Computed values

Al_Ni at the asymmetric Σ75 (3 -4 0)/(2 -11 10) GB (θ = 52.2°) in CsCl-structured NiAl, lowest arrangement found, 6.5 antisite atoms per nm²
functional: r²SCAN + Landauer transport
remark: this method missed its lab check on pure metals' clean boundaries; includes any change in the boundary's own structure; may depend on the cell's size; may not be converged
excess specific resistance relative to the clean boundary: 0.259 fΩ m²

W at the (21-31) twin GB in Ru (hcp), substituting for Ru, 3.21 solute atoms per nm²
functional: PBEsol + Landauer transport
remark: the same calculation in r2SCAN missed its lab check on pure metals' clean boundaries; may not be converged
excess specific resistance relative to the clean boundary: 0.072 fΩ m²
resistance-area product: 0.839 fΩ m²
1 − T̄ (T̄ = mean electron transmission probability): 55.8 %
Landauer conductance per unit cross-sectional area: 0.6654 ×10¹⁵ S/m²

hydrogen as an impurity at the asymmetrical 52.2° (3 -4 0)//(2 -11 10) boundary (Σ = 75) in b.c.c. tungsten, lowest arrangement found, 2.66 solute atoms per nm²
functional: r²SCAN + Landauer transport
remark: this method missed its lab check on pure metals' clean boundaries
excess specific resistance relative to the clean boundary: 0.014 fΩ m²
resistance-area product: 1.64 fΩ m²
average probability that an electron coming from the (3 -4 0) grain is reflected: 57.0 %
average probability that an electron coming from the (2 -11 10) grain is reflected: 57.4 %
Landauer conductance per unit cross-sectional area: 0.3490 ×10¹⁵ S/m²

Si substituting for Ti at the asymmetric 82° grain boundary (-1 3 -2)/(-1 0 1) in C54 TiSi2, lowest arrangement found, 2.48 antisite atoms per nm², with a the shortest axis and c the longest
functional: r²SCAN + Landauer transport
remark: this method missed its lab check on pure metals' clean boundaries; includes any change in the boundary's own structure
excess specific resistance relative to the clean boundary: 0.22 fΩ m²

F at the [1-10]-tilt Σ11 (113) symmetric grain boundary in fcc Rh, substituting for Rh, 2.78 solute atoms per nm²
functional: r²SCAN + Landauer transport
remark: this method missed its lab check on pure metals' clean boundaries
excess specific resistance relative to the clean boundary: 0.135 fΩ m²
resistance-area product: 0.329 fΩ m²
1 − T̄ (T̄ = mean electron transmission probability): 43.7 %
Landauer conductance per unit cross-sectional area: 1.329 ×10¹⁵ S/m²

Ag at the Σ9 (221)[1-10] symmetric tilt grain boundary in bcc Mo, substituting for Mo, 3.36 solute atoms per nm²
functional: PBEsol + Landauer transport
remark: the same calculation in r2SCAN missed its lab check on pure metals' clean boundaries; may not be converged
excess specific resistance relative to the clean boundary: 0.031 fΩ m²
resistance-area product: 0.877 fΩ m²
1 − T̄ (T̄ = mean electron transmission probability): 52.1 %
Landauer conductance per unit cross-sectional area: 0.5935 ×10¹⁵ S/m²

B_Si substitutional defect at the (101) twin boundary of MnP-type NiSi, 1.98 solute atoms per nm²
functional: LAK + Landauer transport
remark: the same calculation in r2SCAN missed its lab check on pure metals' clean boundaries; a lower structure may exist; may not be converged
excess specific resistance relative to the clean boundary: 0.33 fΩ m²
resistance-area product: 2.08 fΩ m²
1 − T̄ (T̄ = mean electron transmission probability): 56.3 %
Landauer conductance per unit cross-sectional area: 0.2702 ×10¹⁵ S/m²

interstitial O at an asymmetric Σ75 (3 -4 0)/(2 -11 10) GB in fcc Cu, 52.2°, site ranked 87 of 96 from the most stable by a learned potential, 1.04 solute atoms per nm²
functional: LAK + Landauer transport
remark: the same calculation in r2SCAN missed its lab check on pure metals' clean boundaries
excess specific resistance relative to the clean boundary: 0.113 fΩ m²
resistance-area product: 0.315 fΩ m²
1 − T̄ (T̄ = mean electron transmission probability): 26.9 %
Landauer conductance per unit cross-sectional area: 0.8531 ×10¹⁵ S/m²

symmetric (210)[001] tilt GB (Σ = 5) in L1_2-phase Al3Sc decorated with H interstitials, 0.89 solute atoms per nm²
functional: LAK + Landauer transport
remark: the same calculation in r2SCAN missed its lab check on pure metals' clean boundaries; may not be converged
excess specific resistance relative to the clean boundary: 0.11 fΩ m²
resistance-area product: 1.67 fΩ m²
1 − T̄ (T̄ = mean electron transmission probability): 49.0 %
Landauer conductance per unit cross-sectional area: 0.2930 ×10¹⁵ S/m²

titanium at a Σ5 coincidence-site-lattice symmetric tilt boundary in fcc Ir, (210) plane and [001] tilt axis, substituting for Ir, 1.21 solute atoms per nm²
functional: r²SCAN + Landauer transport
remark: this method missed its lab check on pure metals' clean boundaries; may not be converged
excess specific resistance relative to the clean boundary: 0.085 fΩ m²
resistance-area product: 0.541 fΩ m²
1 − T̄ (T̄ = mean electron transmission probability): 52.6 %
Landauer conductance per unit cross-sectional area: 0.9726 ×10¹⁵ S/m²

Mo substituting for Si at the asymmetric 60° grain boundary (-9 3 4)/(-5 -1 20) in C11b MoSi2, lowest arrangement found, 1.66 antisite atoms per nm²
functional: PBEsol + Landauer transport
remark: the same calculation in r2SCAN missed its lab check on pure metals' clean boundaries; includes any change in the boundary's own structure; a lower structure may exist; sensitive to the cell, as the crystal has few channels
excess specific resistance relative to the clean boundary: -2.2 fΩ m²

C_i at the asymmetric 31° (-5 -3 4)/(-3 2 1) GB in θ-CuAl2, site ranked 68 of 95 from the most stable by a learned potential, 0.91 solute atoms per nm²
functional: r²SCAN + Landauer transport
remark: this method missed its lab check on pure metals' clean boundaries; it moved off that site as it relaxed
excess specific resistance relative to the clean boundary: 0.113 fΩ m²
resistance-area product: 1.11 fΩ m²
average probability that an electron coming from the (-5 -3 4) grain is reflected: 52.0 %
average probability that an electron coming from the (-3 2 1) grain is reflected: 50.5 %
Landauer conductance per unit cross-sectional area: 0.4614 ×10¹⁵ S/m²

P substituting for Ru at the Σ3 (111)[1-10] symmetric tilt grain boundary in CsCl-type RuAl, 6.49 solute atoms per nm²
functional: PBEsol + Landauer transport
remark: the same calculation in r2SCAN missed its lab check on pure metals' clean boundaries; the functionals differ widely on the added resistance; may not be converged
excess specific resistance relative to the clean boundary: -0.040 fΩ m²
resistance-area product: 1.46 fΩ m²
1 − T̄ (T̄ = mean electron transmission probability): 67.0 %
Landauer conductance per unit cross-sectional area: 0.4580 ×10¹⁵ S/m²